| Compound | Symmetry | Theory | Largest lasting moment of a d shell in the paramagnet [μB] | Largest instantaneous moment of a d shell [μB] | Mass enhancement of the quasiparticles |
|---|---|---|---|---|---|
| ReB2-type RuB₂ | P6₃/mmc | PBEsol+DMFT | 0.108 | 1.527 | 1.109 |